ZrOS (space group P2₁3), -0.75% strain applied along the [111] axis by DFT (LDA) → calculated E_g (direct) 2.935 eV
ZrHfO₄ (space group Pc), (001) plane strained biaxially by -2.4% by DFT-r2SCAN → harmonic mean of the directional hole effective masses 1.610 mₑ, energy relative to the unstrained structure 18.25 meV per atom, average of the two in-plane principal stresses (tension taken as positive) -10.36 GPa